DFT results

Within r²SCAN+U, InUI6 in R-3 is found to have a m_n* parallel to the (001) plane of 1.2 m_e and an electron effective mass along c of 1.1 m_e. Within r2SCAN, AsRuSb in Pmn21, No. 31 is found to have an electron effective mass along the b axis of 0.51 m_e, an electron effective mass along [100] of 0.75 m_e and an electron effective mass along c of 2.0 m_e. Fr3Pu2Cl8 in P-1 was studied in r²SCAN+rVV10, where its electron effective mass along [100] equals 4.6 m_e. BaZrS3 in Cc was studied in r²SCAN+rVV10, where its electron effective mass m_e* at 13° from the (001) normal equals 0.24 m_e, its electron effective mass along the b axis equals 0.34 m_e and its effective electron mass at 13° to the a direction equals 0.61 m_e. ILaN in C2/m, No. 12 was studied in r²SCAN+rVV10, where its electron effective mass along the b axis equals 0.71 m_e, its effective electron mass at 4° to the a direction equals 2.5 m_e and its electron effective mass m_e* at 4° from the (001) normal equals 9.2 m_e. Ba2Ge4O13Y2 in C2/c, No. 15 was studied in r2SCAN, where its electron effective mass m_e* at 16° from the (001) normal equals 0.47 m_e and its effective mass of electrons in the plane perpendicular to that direction equals 0.44 m_e. Br2Cu3O6Se2 in C2/m, No. 12 was studied in r²SCAN+rVV10, where its electron effective mass along the b axis equals 0.66 m_e, its electron effective mass at 15° from the normal to the bc plane equals 5.0 m_e and its m_e* at 15° from c equals 7.0 m_e. Within r²SCAN+rVV10, CsCdCmTe3 in Cmcm, No. 63 is found to have an electron effective mass along c of 3.8 m_e, an electron effective mass along [100] of 4.6 m_e and an electron effective mass along the b axis of 28 m_e. MgBeSe2 in I-42d was studied in r2SCAN, where its m_n* parallel to the (001) plane equals 0.36 m_e and its electron effective mass along c equals 0.49 m_e. FeGeK2O4 in I-4, No. 82 was studied in r²SCAN+U, where its m_n* parallel to the (001) plane equals 0.44 m_e and its electron effective mass along c equals 0.46 m_e. Ba2PbSe4Sr in P2/m, No. 10 was studied in r²SCAN+rVV10, where its electron effective mass along the b axis equals 0.39 m_e, its m_e* at 2° from [101] equals 0.42 m_e and its m_e* at 3° from [10−1] equals 0.66 m_e. lutetium scandium oxide in P63/mmc, No. 194 was studied in r2SCAN, where its m_n* parallel to the (001) plane equals 0.59 m_e. Within r2SCAN, F10Mg3Sr2 in C2/m, No. 12 is found to have an electron effective mass along the b axis of 0.50 m_e, an electron effective mass m_e* at 28° from the (001) normal of 0.51 m_e and a m_e* at 9° from [10−1] of 0.56 m_e. CeCl2F2 in Cmmm was studied in r²SCAN+rVV10, where its electron effective mass along [100] equals 8.1 m_e and its electron effective mass along c equals 11 m_e. Bi3O7V in P-1, No. 2 was studied in r2SCAN, where its m_e* at 27° from [1−10] equals 3.8 m_e and its m_e* at 4° from [110] equals 4.3 m_e. Al2Cl8InLi in P-3m1, No. 164 was studied in r²SCAN+rVV10, where its m_n* parallel to the (001) plane equals 2.0 m_e and its electron effective mass along c equals 46 m_e.